First-principles data

| crystal | symmetry | functional | computed band gap [eV] |
|---|---|---|---|
| monoclinic ordered MgTe₀.₇₅S₀.₂₅ | Cm | PBEsol | 1.81 |